Calculated properties

gaseous PI3, name: phosphorus triiodide; ωB97X-D3(BJ); distance from central P to ligand I: 2.414 Å; I–P–I angle: 101 degrees